Relaxed structures from a DFT study of Al on Hf's site near the interface of amorphous HfO2 on amorphous Al2O3

They can include metastable forms and reference structures, such as a clean host or a free molecule. Learned potentials proposed many of the starting structures, and made any amorphous part.

A periodic cell (Al53Hf39O158, net moment 1 μB), relaxed in r2SCAN:
250
Lattice="11 0 0 0 11 0 0 0 23.3476" pbc="T T T"
O 2.696 3.017 0.037
O 0.683 4.731 0.118
Al 7.712 5.718 0.064
Hf 10.987 6.859 0.168
Hf 4.525 2.208 0.423
O 9.616 3.136 0.509
O 3.805 5.611 0.511
O 2.746 0.638 0.591
O 6.839 7.198 0.67
Hf 8.065 1.951 0.791
Hf 4.283 10.1 0.969
Hf 7.788 8.873 1.095
O 9.641 8.08 1.206
O 8.822 0.122 1.514
O 4.213 7.974 1.484
Al 10.601 0.163 1.581
O 1.169 7.794 1.641
O 0.652 1.696 1.707
O 7.424 4.953 1.659
O 6.226 9.999 1.768
O 4.967 3.762 1.94
Hf 5.285 5.788 1.93
Hf 10.928 3.877 2.088
O 4.572 1.183 2.155
O 10.125 5.658 2.194
O 7.14 1.808 2.655
O 3.062 10.041 2.671
Hf 2.502 0.949 2.797
O 1.656 4.173 2.929
O 0.078 10.184 2.917
Hf 2.714 8.007 3.084
Hf 10.567 8.169 3.054
O 8.222 9.061 3.156
O 3.709 6.273 3.257
Hf 8.369 5.263 3.437
Hf 7.207 10.888 3.448
O 9.494 3.447 3.521
O 6.496 6.419 3.549
Hf 5.361 2.699 3.657
O 1.071 7.036 4.027
O 3.569 1.931 4.215
O 9.288 7 4.19
O 7.023 3.904 4.402
O 8.911 0.445 4.456
O 1.362 0.922 4.45
Hf 2.522 5.048 4.453
O 4.481 4.339 4.571
O 6.16 9.686 4.688
Hf 7.386 7.922 4.751
Hf 8.424 2.404 5
O 3.175 8.527 4.963
O 6.457 1.441 5.104
O 10.707 8.959 5.087
Hf 10.797 10.951 5.229
O 1.869 3.469 5.545
Hf 5.756 5.476 5.729
O 7.772 5.955 5.695
O 5.655 7.475 5.89
Hf 10.857 7.124 5.989
Hf 4.6 9.253 6.034
O 4.153 0.232 6.122
Hf 2.609 1.597 6.093
O 10.287 1.912 6.057
O 10.241 5.082 6.065
O 1.624 5.962 6.157
O 8.306 8.663 6.276
O 1.432 10.938 6.738
O 8.23 3.178 6.821
O 4.358 2.801 6.933
O 4.02 5.526 6.943
Hf 0.76 4.149 7.074
Hf 5.646 1.239 7.196
O 1.066 8.146 7.342
Hf 8.561 5.117 7.426
O 9.937 10.577 7.355
O 7.746 0.865 7.503
O 6.451 4.979 7.615
Hf 7.952 9.88 7.668
O 5.886 10.13 7.726
O 1.635 2.389 7.835
Hf 2.694 6.881 7.765
O 9.682 6.953 7.775
O 3.757 8.649 7.905
Hf 9.512 1.76 7.968
Hf 0.703 9.93 8.273
O 10.146 3.778 8.364
Hf 4.807 4.156 8.487
O 1.475 5.378 8.528
O 3.926 0.81 8.72
O 5.972 2.447 8.862
O 0.053 0.776 9.34
O 3.995 6.044 9.433
O 8.536 9.256 9.435
Hf 4.355 9.927 9.432
O 8.484 5.471 9.502
Hf 2.227 1.656 9.648
O 3.205 3.562 9.699
O 2.168 10.338 9.74
Hf 9.49 7.286 9.808
O 8.941 2.151 9.933
O 0.113 8.595 9.928
O 2.011 7.391 9.955
O 5.888 8.452 10.047
Hf 2.123 5.202 10.407
O 0.822 3.653 10.529
Hf 9.612 4.003 10.482
O 5.91 10.966 10.458
Hf 5.559 1.962 10.78
O 5.606 4.064 10.785
O 10.647 5.988 10.954
Hf 4.712 7.112 10.982
Hf 7.332 9.611 11.082
Hf 10.207 0.843 11.243
O 3.679 8.867 11.198
O 3.703 1.514 11.255
Hf 1.556 8.968 11.421
O 8.476 7.842 11.488
O 1.285 1.394 11.619
O 8.289 0.292 11.761
O 8.302 4.402 12.021
O 3.217 6.039 12.004
O 10.173 2.676 12.119
Al 6.575 4.693 12.062
O 6.273 6.465 12.068
O 10.965 10.109 12.097
Al 0.881 3.119 12.236
O 6.467 2.108 12.624
Al 2.758 1.2 12.744
Al 10.791 6.261 12.725
O 1.124 7.473 12.84
O 0.741 4.775 13.019
Al 7.6 7.32 12.985
O 6.922 9.079 13.001
O 2.142 10.425 13.199
Al 8.137 1.35 13.295
O 2.27 2.897 13.355
O 9.141 6.29 13.536
O 4.256 0.64 13.646
Al 2.751 6.642 13.642
O 9.814 0.718 13.711
O 6.62 4.577 13.85
Al 0.324 10.675 13.875
Al 8.409 4.536 13.977
O 3.574 8.213 13.98
Al 5.634 1.579 14.139
O 8.636 2.803 14.291
Al 3.604 10.024 14.278
O 7.021 0.501 14.477
O 4.396 5.883 14.457
Al 1.549 4.093 14.657
O 6.8 7.292 14.73
Al 6.859 9.744 14.654
O 0.885 1.204 14.859
Al 10.225 2.115 14.908
Al 4.936 7.546 15.007
Al 5.407 4.622 15.109
O 1.954 5.847 15.063
O 10.833 9.647 15.223
O 10.834 3.837 15.272
O 5.208 9.508 15.276
O 5.226 2.816 15.355
O 8.233 9.209 15.63
O 8.423 5.198 15.783
O 3.068 10.806 15.782
Al 8.208 7.332 15.905
Al 2.19 1.347 16.044
O 2.39 3.204 15.986
O 9.973 7.09 16.191
O 9.691 1.249 16.355
Al 10.221 5.172 16.416
Al 9.333 10.45 16.365
Al 0.043 8.466 16.516
O 4.332 7.386 16.661
Al 2.23 6.259 16.81
O 5.855 4.89 16.858
Al 4.346 10.319 17.024
Al 5.495 2.416 17.14
O 1.619 7.93 17.151
O 5.285 0.747 17.297
Al 7.64 4.632 17.319
O 0.69 5.504 17.338
O 7.242 2.838 17.373
O 7.355 7.188 17.476
O 8.029 0.019 17.6
Al 8.55 1.692 17.599
O 10.349 9.722 17.647
O 2.441 1.571 17.755
Al 2.511 3.408 17.787
Al 5.617 7.648 17.806
O 9.539 4.314 17.892
O 3.168 5.202 17.883
O 5.556 9.366 18.053
O 2.952 10.108 18.21
O 4.378 3.186 18.369
Al 4.88 4.986 18.424
Al 2.114 8.69 18.68
Al 6.921 10.275 18.711
O 1.119 3.584 18.951
Al 0.107 5.106 19.028
O 7.596 5.12 19.062
O 5.324 6.584 19.138
O 9.169 2.053 19.191
Al 8.049 6.967 19.205
Al 2.676 0.568 19.265
O 9.79 6.747 19.268
Al 10.69 10.386 19.275
O 7.83 8.905 19.447
O 0.847 0.653 19.587
Al 8.786 3.84 19.607
O 0.662 8.974 19.652
O 3.078 7.988 19.941
O 1.133 6.269 19.995
O 6.757 0.505 20.068
Al 0.929 2.35 20.209
O 2.688 2.082 20.305
O 5.295 4.454 20.259
Al 10.928 7.526 20.331
Al 3.888 3.31 20.467
O 3.808 10.761 20.497
O 9.509 10.786 20.508
Al 8.309 1.286 20.6
O 10.219 4.296 20.557
Al 2.684 6.433 20.84
O 7.807 3.041 20.895
Al 5.782 6.111 20.918
O 7.316 7.027 20.915
Al 7.342 8.764 21.138
Al 4.05 9.008 21.055
Al 5.332 0.349 21.232
O 2.929 4.657 21.23
O 5.755 9.443 21.273
O 4.979 2.287 21.454
Al 6.332 3.503 21.654
O 4.407 6.996 21.653
O 0.434 2.466 21.939
O 10.595 7.963 21.959
O 6.437 5.124 22.345
Al 9.582 10.591 22.26
O 8.477 1.011 22.376
Al 10.338 4.014 22.366
O 1.994 6.682 22.546
O 8.273 9.374 22.522
O 3.452 9.082 22.739
O 9.362 5.573 22.831
O 5.227 0.373 23.017
Al 2.462 4.76 22.995
O 0.026 0.018 23.209
Al 1.344 1.572 23.266
O 6.484 2.761 23.329
Al 3.556 7.332 23.256

A periodic cell (Al53Hf39O158, charge -1), relaxed in HSE06:
250
Lattice="11 0 0 0 11 0 0 0 23.3476" pbc="T T T"
O 2.696 3.022 0.033
O 0.685 4.726 0.113
Al 7.711 5.711 0.054
Hf 10.983 6.846 0.181
Hf 4.52 2.203 0.416
O 9.621 3.125 0.504
O 3.822 5.604 0.492
O 2.748 0.647 0.576
O 6.859 7.196 0.651
Hf 8.06 1.951 0.782
Hf 4.287 10.098 0.961
Hf 7.798 8.871 1.091
O 9.649 8.082 1.209
O 8.829 0.123 1.48
O 4.214 7.969 1.472
Al 10.603 0.154 1.572
O 7.413 4.942 1.641
O 0.655 1.689 1.7
O 1.162 7.773 1.655
O 6.23 9.998 1.747
O 4.961 3.747 1.936
Hf 5.28 5.769 1.934
O 4.564 1.173 2.143
Hf 10.927 3.873 2.091
O 10.121 5.647 2.17
O 7.129 1.798 2.627
O 3.049 10.036 2.632
Hf 2.503 0.946 2.791
O 1.639 4.176 2.943
O 0.072 10.174 2.905
Hf 2.724 8.002 3.074
Hf 10.572 8.159 3.067
O 8.212 9.068 3.142
O 3.699 6.261 3.234
Hf 8.357 5.262 3.426
Hf 7.204 10.886 3.449
O 9.49 3.453 3.518
O 6.498 6.414 3.525
Hf 5.364 2.697 3.662
O 1.089 7.025 4.044
O 9.268 6.998 4.144
O 3.567 1.935 4.2
O 8.913 0.441 4.431
O 1.368 0.916 4.437
O 7.025 3.894 4.392
Hf 2.526 5.051 4.463
O 4.489 4.352 4.566
Hf 7.391 7.915 4.74
O 6.158 9.679 4.672
O 3.208 8.556 4.92
Hf 8.433 2.391 4.998
O 6.466 1.431 5.072
O 10.728 8.946 5.092
Hf 10.81 10.952 5.237
O 1.878 3.477 5.555
Hf 5.77 5.465 5.747
O 7.788 5.951 5.669
O 5.667 7.466 5.873
O 10.282 1.879 6.032
Hf 10.955 7.142 6.03
Hf 4.614 9.252 6.034
O 4.151 0.228 6.112
Hf 2.613 1.595 6.09
O 10.316 5.124 6.09
O 1.706 5.974 6.198
O 8.291 8.69 6.25
O 1.411 10.949 6.723
O 8.295 3.203 6.797
O 4.385 2.795 6.915
O 4.078 5.529 6.987
Hf 0.822 4.178 7.116
Hf 5.642 1.235 7.202
Hf 8.613 5.143 7.409
O 1.141 8.143 7.386
O 9.933 10.583 7.363
O 7.757 0.891 7.462
O 6.507 4.943 7.591
Hf 7.951 9.905 7.643
O 5.897 10.145 7.701
O 1.65 2.393 7.831
O 9.707 6.995 7.762
Hf 2.769 6.878 7.877
O 3.804 8.655 7.913
Hf 9.527 1.781 7.962
Hf 0.685 9.925 8.293
O 10.185 3.79 8.358
Hf 4.877 4.144 8.51
O 1.52 5.386 8.575
O 3.924 0.817 8.703
O 5.991 2.412 8.87
O 0.063 0.795 9.332
O 8.455 9.24 9.411
O 8.521 5.487 9.464
O 4.157 5.92 9.46
Hf 4.342 9.955 9.453
Hf 2.238 1.648 9.645
O 3.247 3.509 9.693
O 2.164 10.339 9.708
Hf 9.504 7.336 9.805
O 8.964 2.173 9.914
O 0.067 8.676 9.895
O 2.33 7.307 10.067
O 5.81 8.475 10.076
Hf 2.252 5.186 10.428
O 5.923 10.98 10.422
Hf 9.627 4.038 10.478
O 0.84 3.725 10.567
Hf 5.558 1.953 10.797
O 5.648 4.011 10.785
O 10.589 6.035 10.988
Hf 4.536 7.2 10.984
Hf 7.297 9.601 11.072
Hf 10.213 0.839 11.239
O 3.7 1.474 11.262
O 3.666 9.04 11.287
Hf 1.546 8.916 11.353
O 8.429 7.844 11.472
O 1.281 1.415 11.606
O 8.294 0.281 11.745
O 8.28 4.441 12.004
Al 6.55 4.764 12.031
O 6.177 6.509 12.049
O 10.16 2.68 12.096
O 3.259 5.931 12.105
O 10.984 10.113 12.102
Al 0.86 3.135 12.242
O 6.465 2.064 12.636
Al 2.741 1.194 12.748
Al 10.772 6.266 12.741
O 1.136 7.449 12.838
Al 7.542 7.325 12.96
O 6.909 9.088 13.005
O 0.669 4.761 13.077
O 2.122 10.458 13.242
Al 8.129 1.337 13.282
O 2.237 2.893 13.365
O 9.104 6.312 13.549
O 4.242 0.654 13.669
O 9.813 0.727 13.699
Al 2.742 6.625 13.674
O 6.597 4.595 13.823
Al 8.385 4.543 13.941
Al 0.322 10.674 13.869
O 3.558 8.207 14.004
Al 5.639 1.562 14.15
O 8.629 2.811 14.266
Al 3.583 10.031 14.278
O 7.028 0.488 14.49
O 4.379 5.887 14.529
Al 1.513 4.079 14.67
O 6.775 7.307 14.732
Al 6.85 9.729 14.658
O 0.856 1.204 14.889
Al 10.204 2.111 14.906
Al 4.918 7.551 15.028
Al 5.412 4.623 15.108
O 1.928 5.832 15.082
O 10.811 9.651 15.225
O 10.816 3.815 15.318
O 5.195 9.519 15.283
O 5.243 2.819 15.354
O 8.222 9.197 15.638
O 8.403 5.198 15.783
O 3.06 10.806 15.794
Al 8.2 7.314 15.884
Al 2.178 1.343 16.044
O 2.381 3.198 15.991
O 9.963 7.084 16.193
O 9.649 1.243 16.342
Al 10.198 5.162 16.422
Al 9.321 10.445 16.357
Al 0.023 8.467 16.514
O 4.336 7.416 16.687
Al 2.189 6.244 16.817
O 5.847 4.88 16.865
Al 4.348 10.317 17.015
Al 5.484 2.425 17.138
O 1.597 7.923 17.154
O 5.263 0.759 17.3
Al 7.628 4.635 17.325
O 7.229 2.84 17.389
O 0.66 5.499 17.355
O 7.359 7.179 17.475
O 8.02 0.012 17.607
Al 8.528 1.685 17.596
O 10.343 9.729 17.646
O 2.423 1.568 17.756
Al 2.498 3.402 17.787
Al 5.63 7.657 17.81
O 9.516 4.311 17.897
O 3.148 5.204 17.88
O 5.562 9.374 18.057
O 2.952 10.1 18.211
O 4.359 3.194 18.366
Al 4.86 4.995 18.411
Al 2.108 8.685 18.675
Al 6.925 10.267 18.72
O 1.11 3.581 18.956
Al 0.093 5.101 19.042
O 7.59 5.121 19.069
O 5.321 6.583 19.132
O 9.161 2.045 19.182
Al 8.049 6.958 19.204
Al 2.673 0.562 19.256
O 9.787 6.735 19.284
Al 10.686 10.384 19.274
O 7.832 8.898 19.447
O 0.848 0.644 19.593
Al 8.776 3.832 19.598
O 0.651 8.966 19.644
O 3.062 7.988 19.946
O 1.129 6.262 20.002
O 6.754 0.496 20.068
Al 0.934 2.343 20.207
O 5.285 4.454 20.247
O 2.689 2.077 20.293
Al 10.929 7.518 20.336
Al 3.884 3.311 20.452
O 3.804 10.757 20.491
O 9.509 10.787 20.508
Al 8.303 1.282 20.589
O 10.207 4.28 20.557
Al 2.682 6.43 20.842
O 7.791 3.03 20.873
Al 5.784 6.104 20.902
O 7.309 7.03 20.907
Al 4.047 9.005 21.048
Al 7.34 8.763 21.135
Al 5.325 0.345 21.222
O 2.927 4.655 21.223
O 5.752 9.44 21.259
O 4.971 2.288 21.44
Al 6.325 3.498 21.639
O 4.407 6.989 21.637
O 0.442 2.465 21.934
O 10.607 7.939 21.964
O 6.448 5.118 22.321
Al 9.571 10.606 22.262
O 8.472 1.02 22.361
Al 10.34 4.009 22.368
O 8.274 9.377 22.512
O 2.003 6.672 22.551
O 3.461 9.072 22.731
O 9.361 5.56 22.827
O 5.217 0.374 23.002
Al 2.465 4.762 22.988
O 0.025 0.022 23.198
Al 3.57 7.322 23.245
Al 1.344 1.577 23.265
O 6.477 2.754 23.311

A periodic cell (Al53Hf39O158, charge -1), relaxed in HSE06:
250
Lattice="11 0 0 0 11 0 0 0 23.3476" pbc="T T T"
Al 7.715 5.708 0.028
O 0.76 4.657 0.126
Hf 10.954 6.756 0.175
Hf 4.769 2.326 0.449
O 3.82 5.567 0.529
O 2.324 0.195 0.615
O 9.733 3.041 0.569
O 6.847 7.197 0.626
Hf 8.215 1.803 0.805
Al 1.008 9.951 0.869
Hf 4.342 10.085 0.999
Hf 7.835 8.914 1.112
O 9.662 8.049 1.217
O 1.245 8.194 1.252
O 4.255 7.9 1.449
O 8.453 10.932 1.479
O 7.43 5.015 1.649
O 1.071 2.079 1.701
Hf 5.354 5.876 1.919
O 6.141 9.843 1.905
O 4.347 1.189 1.991
O 5.066 3.791 1.955
O 10.137 5.637 2.067
Hf 0.056 3.867 2.178
O 7.041 1.791 2.594
O 0.515 10.26 2.565
O 3.212 10.011 2.7
Hf 2.326 0.864 2.843
Hf 10.624 8.437 3.034
O 1.638 4.477 3.098
Hf 2.843 8.043 3.114
O 8.339 9.079 3.188
Hf 8.452 5.307 3.361
O 3.869 6.316 3.366
Hf 7.325 10.917 3.387
O 9.548 3.509 3.563
O 6.581 6.505 3.55
Hf 5.333 2.691 3.68
O 1.121 7.275 3.701
O 3.54 1.878 4.191
O 9.404 7.038 4.174
O 7.09 3.978 4.356
O 8.953 0.581 4.475
O 1.286 1.014 4.549
O 4.544 4.279 4.622
Hf 2.64 5.17 4.642
Hf 7.478 7.968 4.767
O 6.371 9.786 4.826
O 3.26 8.541 4.972
O 10.746 9.15 4.986
O 6.462 1.57 5.145
Hf 8.411 2.523 5.055
Hf 10.771 0.101 5.434
O 1.94 3.544 5.622
Hf 5.742 5.587 5.664
O 7.776 6.049 5.742
O 5.791 7.606 5.935
Hf 10.562 7.229 6.032
O 4.18 0.276 6.125
Hf 2.631 1.649 6.141
O 10.086 5.1 6.102
O 1.355 6.084 6.054
Hf 4.663 9.298 6.062
O 10.277 2.08 6.175
O 8.587 8.601 6.272
O 3.836 5.881 6.503
O 1.414 0.019 6.825
O 8.124 3.193 6.915
O 4.37 2.84 7.015
Hf 0.648 4.165 7.024
Hf 5.664 1.262 7.191
O 0.94 8.231 7.315
O 9.905 10.647 7.386
O 7.737 0.845 7.505
O 6.31 5.028 7.537
Hf 8.464 5.131 7.471
Hf 7.926 9.859 7.583
Hf 2.562 6.974 7.671
O 5.884 10.148 7.727
O 9.646 6.922 7.846
O 1.59 2.437 7.856
O 3.712 8.708 7.868
Hf 9.444 1.81 8.065
O 10.087 3.823 8.416
O 1.516 5.355 8.416
Hf 0.644 9.958 8.351
Hf 4.905 4.053 8.623
O 3.869 0.821 8.701
O 6.01 2.368 8.936
O 4.132 5.905 9.321
O 10.994 0.815 9.375
O 8.397 9.246 9.367
Hf 4.282 9.953 9.436
O 8.399 5.493 9.527
Hf 2.205 1.675 9.635
O 3.207 3.518 9.688
O 2.121 10.352 9.747
Hf 9.447 7.336 9.846
O 2.255 7.314 9.949
O 0.007 8.682 9.914
O 8.893 2.192 9.988
O 5.786 8.471 10.029
Hf 2.21 5.23 10.297
Hf 9.591 4.063 10.512
O 5.848 10.954 10.456
O 0.808 3.786 10.563
O 5.619 3.993 10.791
Hf 5.565 1.905 10.875
Hf 4.524 7.158 10.876
O 10.529 6.048 11.007
Hf 7.251 9.602 11.064
O 3.632 8.977 11.243
Hf 10.186 0.86 11.296
O 3.69 1.503 11.276
Hf 1.519 8.898 11.349
O 8.379 7.865 11.48
O 1.267 1.448 11.603
O 8.246 0.277 11.757
O 8.242 4.435 12.032
Al 6.516 4.764 12.043
O 3.215 5.948 12.017
O 6.139 6.502 12.015
O 10.162 2.718 12.114
O 10.972 10.115 12.1
Al 0.865 3.182 12.234
O 6.444 2.056 12.694
Al 2.717 1.204 12.752
Al 10.745 6.269 12.763
O 1.111 7.445 12.827
Al 7.489 7.322 12.96
O 6.85 9.085 12.993
O 0.642 4.777 13.104
O 2.112 10.447 13.217
Al 8.1 1.315 13.317
O 2.224 2.905 13.371
O 9.065 6.324 13.553
Al 2.73 6.597 13.631
O 4.216 0.64 13.679
O 9.813 0.728 13.666
O 6.576 4.596 13.83
Al 8.362 4.527 13.948
Al 0.321 10.655 13.867
O 3.524 8.185 13.996
Al 5.612 1.525 14.198
O 8.612 2.793 14.278
Al 3.556 10.005 14.271
O 7.01 0.452 14.512
O 4.364 5.865 14.484
Al 1.509 4.065 14.684
O 6.749 7.295 14.722
Al 6.827 9.688 14.664
O 0.851 1.178 14.883
Al 10.201 2.095 14.9
Al 4.887 7.529 15.012
Al 5.386 4.609 15.109
O 1.938 5.816 15.073
O 10.805 9.618 15.208
O 10.815 3.785 15.323
O 5.167 9.487 15.277
O 5.222 2.811 15.356
O 8.22 9.154 15.614
O 8.41 5.175 15.778
O 3.025 10.758 15.792
Al 8.205 7.268 15.861
Al 2.17 1.312 16.048
O 2.379 3.165 15.994
O 9.975 7.053 16.181
O 9.626 1.189 16.306
Al 10.215 5.139 16.424
Al 9.316 10.393 16.35
Al 0.038 8.436 16.501
O 4.328 7.366 16.676
Al 2.22 6.222 16.81
O 5.853 4.857 16.856
Al 4.333 10.284 17.004
Al 5.485 2.396 17.128
O 5.253 0.731 17.226
O 1.607 7.895 17.154
Al 7.633 4.592 17.312
O 0.686 5.466 17.343
O 7.235 2.799 17.361
O 7.361 7.136 17.454
Al 8.516 1.625 17.572
O 10.36 9.698 17.633
O 8.011 10.95 17.598
O 2.438 1.528 17.756
Al 2.527 3.363 17.789
Al 5.633 7.622 17.796
O 9.549 4.266 17.886
O 3.169 5.168 17.871
O 5.556 9.344 18.037
O 2.953 10.068 18.222
O 4.381 3.157 18.356
Al 4.877 4.96 18.413
Al 2.106 8.651 18.684
Al 6.929 10.206 18.727
O 1.148 3.538 18.954
Al 0.131 5.043 19.028
O 9.182 1.981 19.138
O 7.614 5.062 19.05
O 5.334 6.556 19.128
Al 8.039 6.894 19.197
Al 2.68 0.533 19.265
O 9.782 6.67 19.267
Al 10.702 10.356 19.265
O 7.78 8.811 19.449
O 0.857 0.621 19.61
Al 8.833 3.777 19.57
O 0.643 8.922 19.65
O 1.145 6.224 19.974
O 3.063 7.964 19.959
O 6.755 0.449 20.065
Al 0.967 2.322 20.235
O 5.316 4.42 20.226
O 2.73 2.049 20.292
Al 10.922 7.456 20.312
O 9.46 10.7 20.438
Al 3.93 3.272 20.478
O 3.811 10.734 20.506
Al 8.331 1.224 20.556
O 10.27 4.173 20.561
O 7.845 2.978 20.825
Al 2.684 6.395 20.839
Al 5.766 6.06 20.911
O 7.31 6.947 20.919
Al 7.297 8.68 21.141
Al 4.031 8.985 21.071
Al 5.333 0.322 21.238
O 2.959 4.622 21.209
O 5.736 9.411 21.292
O 5.063 2.276 21.451
Al 6.421 3.466 21.616
O 4.401 6.951 21.645
O 10.553 7.791 21.944
O 0.52 2.411 21.982
Al 9.535 10.485 22.198
O 8.561 0.976 22.326
O 6.424 5.07 22.337
Al 10.377 3.916 22.415
O 2.002 6.608 22.537
O 8.235 9.3 22.488
O 9.364 5.459 22.806
O 3.446 9.037 22.753
O 5.179 0.392 23.028
Al 2.523 4.703 22.976
O 0.009 10.646 23.018
Al 3.547 7.284 23.247
Al 1.487 1.713 23.344
O 6.693 2.724 23.285
O 2.905 2.914 23.264
